DFT results

a-InGaZnO4, nearest metal to an H on metal at an O vacancy holding two H (charge +2) | LAK on r²SCAN geometries (remark: such values missed their lab check; a learned potential made the glass; some sites include a lasting rearrangement of the glass) | arithmetic mean of the unsigned ⁶⁷Zn quadrupole couplings C_Q (eQV_zz/h) at 5 such zinc sites: 19.0 MHz | lower end of the range of ⁶⁷Zn C_Q magnitudes across 5 sites occupied by zinc: 13.0 MHz | ⁶⁷Zn NMR quadrupolar coupling magnitude abs(C_Q), highest of 5 Zn sites: 26.1 MHz | ⁶⁷Zn NQCC (C_Q) magnitude scatter (1σ, N = 5 Zn sites): 4.8 MHz | site-averaged magnitude of the ⁷¹Ga NMR quadrupolar coupling C_Q (6 such Ga sites): 15.2 MHz | smallest magnitude of the ⁷¹Ga quadrupole coupling constant C_Q over 6 sites where the metal is Ga: 8.8 MHz
amorphous Ga-Zn-O with Ga:Zn = 1:2, metal atom (of those within 4 Å) whose 1s level changes most at an O vacancy (charge +2) | HSE06 on r²SCAN geometries (remark: such values missed their lab check; a learned potential made the glass; some sites include a lasting rearrangement of the glass) | arithmetic mean of the unsigned ⁶⁷Zn quadrupole couplings C_Q (eQV_zz/h) at 6 such zinc sites: 38.0 MHz | lower end of the range of ⁶⁷Zn C_Q magnitudes across 6 sites occupied by zinc: 18.8 MHz | ⁶⁷Zn NMR quadrupolar coupling magnitude abs(C_Q), highest of 6 Zn sites: 54.5 MHz | ⁶⁷Zn NQCC (C_Q) magnitude scatter (1σ, N = 6 Zn sites): 16.2 MHz
non-crystalline In–Ga–Zn oxide with [In]:[Ga]:[Zn] = 1:1:4, metal atom (of those within 4 Å) whose 1s level changes most at interstitial H (charge +1) | HSE06 on r²SCAN geometries (remark: such values missed their lab check; a learned potential made the glass; some sites include a lasting rearrangement of the glass) | arithmetic mean of the unsigned ⁶⁷Zn quadrupole couplings C_Q (eQV_zz/h) at 8 such zinc sites: 24.8 MHz | lower end of the range of ⁶⁷Zn C_Q magnitudes across 8 sites occupied by zinc: 7.3 MHz | ⁶⁷Zn NMR quadrupolar coupling magnitude abs(C_Q), highest of 8 Zn sites: 57.3 MHz | ⁶⁷Zn NQCC (C_Q) magnitude scatter (1σ, N = 8 Zn sites): 15.2 MHz
non-crystalline In–Ga–Zn oxide with [In]:[Ga]:[Zn] = 1:3:2, metal with a share of the trapped electrons at an O vacancy holding one H (charge -1; with two electrons trapped on metals) | r2SCAN (remark: such values missed their lab check; a learned potential made the glass; most sites may ionize in a larger cell; some sites include a lasting rearrangement of the glass; most sites are probably less stable than at charge +1) | arithmetic mean of the unsigned ⁶⁷Zn quadrupole couplings C_Q (eQV_zz/h) at 5 such zinc sites: 23.2 MHz | lower end of the range of ⁶⁷Zn C_Q magnitudes across 5 sites occupied by zinc: 11.6 MHz | ⁶⁷Zn NMR quadrupolar coupling magnitude abs(C_Q), highest of 5 Zn sites: 44.9 MHz | ⁶⁷Zn NQCC (C_Q) magnitude scatter (1σ, N = 5 Zn sites): 13.4 MHz
non-crystalline In–Ga–Zn oxide with [In]:[Ga]:[Zn] = 1:1:2, nearest metal to an H on metal at interstitial H (charge -1) | r2SCAN (remark: such values missed their lab check; a learned potential made the glass; some sites include a lasting rearrangement of the glass; most sites probably have a lower form) | arithmetic mean of the unsigned ⁶⁷Zn quadrupole couplings C_Q (eQV_zz/h) at 14 such zinc sites: 23.9 MHz | lower end of the range of ⁶⁷Zn C_Q magnitudes across 14 sites occupied by zinc: 5.6 MHz | ⁶⁷Zn NMR quadrupolar coupling magnitude abs(C_Q), highest of 14 Zn sites: 44.0 MHz | ⁶⁷Zn NQCC (C_Q) magnitude scatter (1σ, N = 14 Zn sites): 10.0 MHz | size of the quadrupole coupling C_Q of ⁶⁷Zn (mean over the 9 sites where it's bonded to 3 O and 1 H): 26.7 MHz | size of the quadrupole coupling C_Q of ⁶⁷Zn (mean over the 4 sites where it's bonded to 4 O and 1 H): 20.6 MHz
non-crystalline In–Ga–Zn oxide with [In]:[Ga]:[Zn] = 2:1:2, metal with a share of the trapped electrons at interstitial H (charge -1; with two electrons trapped on metals) | HSE06 on r²SCAN geometries (remark: such values missed their lab check; a learned potential made the glass; some sites may ionize in a larger cell; most sites include a lasting rearrangement of the glass; most sites are probably less stable than at charge +1) | arithmetic mean of the unsigned ⁶⁷Zn quadrupole couplings C_Q (eQV_zz/h) at 9 such zinc sites: 21.8 MHz | lower end of the range of ⁶⁷Zn C_Q magnitudes across 9 sites occupied by zinc: 12.2 MHz | ⁶⁷Zn NMR quadrupolar coupling magnitude abs(C_Q), highest of 9 Zn sites: 32.8 MHz | ⁶⁷Zn NQCC (C_Q) magnitude scatter (1σ, N = 9 Zn sites): 6.9 MHz
amorphous In-Ga-Zn oxide (In:Ga:Zn = 2:1:3), nearest metal to an H on metal at an O vacancy holding one H (charge -1; with two electrons trapped on metals) | HSE06 on r²SCAN geometries (remark: such values missed their lab check; a learned potential made the glass; some sites may ionize in a larger cell; some sites include a lasting rearrangement of the glass; most sites are probably less stable than at charge +1) | arithmetic mean of the unsigned ⁶⁷Zn quadrupole couplings C_Q (eQV_zz/h) at 5 such zinc sites: 28.2 MHz | lower end of the range of ⁶⁷Zn C_Q magnitudes across 5 sites occupied by zinc: 23.1 MHz | ⁶⁷Zn NMR quadrupolar coupling magnitude abs(C_Q), highest of 5 Zn sites: 39.6 MHz | ⁶⁷Zn NQCC (C_Q) magnitude scatter (1σ, N = 5 Zn sites): 6.6 MHz